We ran r2SCAN on an O atom (bonded to 2 Ga and 1 Zn; 3.16 Å from the defect) at an O vacancy holding two H (charge 0; as two H on metals; the missing O was bonded to 1 Ga and 2 Zn; nearest metals Zn at 1.5 Å, Zn at 2.7 Å, Zn at 2.8 Å, Zn at 3.5 Å and Ga at 3.5 Å) in amorphous InGaZnO4 (remark: such values missed their lab check; a learned potential made the glass; the structure isn't a minimum in HSE06; includes a lasting rearrangement of the glass) and found that its C_Q (e²qQ/h) of ¹⁷O is 4.74 MHz and its ηQ is 0.71.